Computed values

When the band of the antisymmetric deformation of CH3 bonded to Si (2 modes per cell) at the reacting site before the step SiH2CH3* → SiH* + CH4(g) (at two bonded surface atoms (Si-SiH2CH3 and Si-H)) on otherwise H-terminated Si(110) (cell covering 1.3 square nanometres) is calculated with rev-vdW-DF2, the mean harmonic wavenumber weighted by IR intensity is 1403 cm^-1.